| crystal | symmetry | experimental value | functional | formation energy [eV atom⁻¹] |
|---|---|---|---|---|
| Mn2Al3 | P4132 | Mn2Al3 (phase not stated): formation enthalpy -0.133 eV/atom (298 K) | DFT-r2SCAN | -0.20 |